DFT results

Compound	Symmetry	Case	Method	Remark	Result
Fe9Co5Ni2	P4/mmm	-3.6% uniaxial strain along [100]	MEAM (force field)	-	strain energy per atom 3.309 meV/atom; longitudinal stress in uniaxial tension (+) or compression (−) -2.660 GPa
Ga5BAs6	P3m1, #156	+3% equibiaxial strain in (10-10)	PBEsol	doubtful	strain energy per atom 17.48 meV/atom
Ta2O5	C2/m	-1.5% biaxial strain in the (001) plane, other dimensions held	LDA	-	strain energy per atom 12.97 meV/atom; mean in-plane normal stress in the tension-positive convention -10.01 GPa
Ge3Si3N8	Pm, #6	uniaxial strain ∥ [001]: -1%	MACE-MPA-0 (machine-learned potential)	-	strain energy per atom 0.890 meV/atom; longitudinal stress in uniaxial tension (+) or compression (−) -2.440 GPa
Zn2SSe	R3m, #160	under uniaxial strain of +2.25% in the [1-100] direction, other dimensions fixed	PET-OMAD-S+D3(BJ) (machine-learned potential)	-	strain energy per atom 3.961 meV/atom; longitudinal stress in uniaxial tension (+) or compression (−) 2.736 GPa
LiC	Immm, #71	uniaxial strain ∥ [001]: +1.5%	PBE+D3(BJ)	-	strain energy per atom 0.634 meV/atom; longitudinal stress in uniaxial tension (+) or compression (−) 1.270 GPa
zincblende aluminum arsenide	-	-3% equibiaxial strain in (001)	r2SCAN	-	strain energy per atom 16.41 meV/atom; mean in-plane normal stress in the tension-positive convention -3.951 GPa
α-gallium oxide	-	+2.4% (0001) biaxial strain, out-of-plane dimension fixed	PET-OMat-S (machine-learned potential)	-	strain energy per atom 17.15 meV/atom; mean in-plane normal stress in the tension-positive convention 10.73 GPa
Hf4CN3	Cmmm, #65	+3% equibiaxial strain in (100)	PET-OMAD-S (machine-learned potential)	-	strain energy per atom 31.01 meV/atom; mean in-plane normal stress in the tension-positive convention 13.83 GPa
silver cobalt oxide	R-3m, #166	uniaxial strain ∥ [0001]: +1.5%	CHGNet 0.3.0+D3(BJ) (machine-learned potential)	-	strain energy per atom 1.725 meV/atom; longitudinal stress in uniaxial tension (+) or compression (−) 3.026 GPa
NiAs-type BaO	P63/mmc	+0.5% biaxial strain in the (0001) plane	MACE-MPA-0 (machine-learned potential)	-	strain energy per atom 0.510 meV/atom; mean in-plane normal stress in the tension-positive convention 0.754 GPa
SnSi5	P3m1, #156	-2.4% equibiaxial strain in (0001)	r2SCAN	-	strain energy per atom 16.57 meV/atom; mean in-plane normal stress in the tension-positive convention -5.101 GPa
wurtzite gallium arsenide	P63mc, #186	+3% (0001) biaxial strain, out-of-plane dimension fixed	PBE	-	strain energy per atom 18.30 meV/atom; mean in-plane normal stress in the tension-positive convention 3.976 GPa
zirconium ditelluride	-	isolated sheet, uniaxial Δa/a0 = +0.5%, with a the shortest lattice vector	PET-OMAD-S (machine-learned potential)	-	strain energy per atom 0.182 meV/atom; uniaxial stress (tension positive) 0.241 N/m
HgSnCO	R3m	+1.8% shear strain between [1-100] and [0001]	r2SCAN	-	strain energy per atom 0.663 meV/atom; shear stress σs 0.698 GPa
Cu2ScAlO4	P-6m2, #187	-1.5% equibiaxial strain in (11-20)	MACE-MPA-0 (machine-learned potential)	-	strain energy per atom 5.390 meV/atom; mean in-plane normal stress in the tension-positive convention -5.042 GPa
Ba2ZrPbO6	Fm-3m, #225	+1.5% (111) biaxial strain, out-of-plane dimension fixed	r2SCAN	-	strain energy per atom 6.372 meV/atom; mean in-plane normal stress in the tension-positive convention 4.725 GPa
hexagonal sodium antimonide	-	+1.6% equibiaxial strain in (0001)	PBE	-	strain energy per atom 2.842 meV/atom; mean in-plane normal stress in the tension-positive convention 0.861 GPa
YSc2InN4	I-4m2, #119	+1.5% (001) biaxial strain, out-of-plane dimension fixed	r2SCAN	-	strain energy per atom 7.483 meV/atom; mean in-plane normal stress in the tension-positive convention 6.088 GPa
Na2BiSbO6	R3, #146	+1% equibiaxial strain in (0001)	PET-OMat-S (machine-learned potential)	-	strain energy per atom 2.041 meV/atom; mean in-plane normal stress in the tension-positive convention 2.243 GPa
ZrWMo2S8	Pmm2	+1% uniaxial strain along [100]	PBE+D3(BJ)	-	strain energy per atom 0.987 meV/atom; longitudinal stress in uniaxial tension (+) or compression (−) 1.798 GPa
FePt2Ni9	Cmmm, #65	+4.5% (001) biaxial strain, out-of-plane dimension fixed	EAM (force field)	-	strain energy per atom 50.32 meV/atom; mean in-plane normal stress in the tension-positive convention 13.80 GPa
gallium selenide	I4/mcm, #140	uniaxial strain ∥ [110]: -2.4%	r2SCAN	-	strain energy per atom 2.315 meV/atom; longitudinal stress in uniaxial tension (+) or compression (−) -1.189 GPa
Ru4RhCo3	Pmm2	-1% biaxial strain in the (001) plane	SevenNet-l3i5 (machine-learned potential)	-	strain energy per atom 2.585 meV/atom; mean in-plane normal stress in the tension-positive convention -3.272 GPa
rocksalt zinc oxide	Fm-3m, #225	-2% equibiaxial strain in (110)	rigid-ion Morse (force field)	-	strain energy per atom 9.208 meV/atom; mean in-plane normal stress in the tension-positive convention -8.402 GPa
Ag2Cu3NiSn2	Pm	+2% uniaxial strain along [001]	MACE-MPA-0 (machine-learned potential)	-	strain energy per atom 1.610 meV/atom; longitudinal stress in uniaxial tension (+) or compression (−) 1.560 GPa
monoclinic Cr3Se4	-	uniaxial strain ∥ [010]: +2%	MACE-MPA-0 (machine-learned potential)	-	strain energy per atom 2.170 meV/atom; longitudinal stress in uniaxial tension (+) or compression (−) 1.701 GPa
HfSnSSe3	P3m1, #156	+3% equibiaxial strain in (0001)	PBE+D3(BJ)	-	strain energy per atom 17.55 meV/atom; mean in-plane normal stress in the tension-positive convention 3.712 GPa
NbMoN2	P-3m1	-3% biaxial strain in the (0001) plane	PET-MAD-S 1.6 (machine-learned potential)	-	strain energy per atom 33.47 meV/atom; mean in-plane normal stress in the tension-positive convention -17.19 GPa
Mo3TlTe3	P63/m	+1.5% uniaxial strain along [11-20]	PET-OMat-S (machine-learned potential)	-	strain energy per atom 0.507 meV/atom; longitudinal stress in uniaxial tension (+) or compression (−) 0.382 GPa
rocksalt tantalum carbide	-	under uniaxial strain of +3% in the [001] direction, other dimensions fixed	PET-MAD-S 1.6 (machine-learned potential)	-	strain energy per atom 16.90 meV/atom; longitudinal stress in uniaxial tension (+) or compression (−) 15.43 GPa
Si5GeN8	Cc, #9	-1% equibiaxial strain in (001)	PBEsol	-	strain energy per atom 3.196 meV/atom; mean in-plane normal stress in the tension-positive convention -4.591 GPa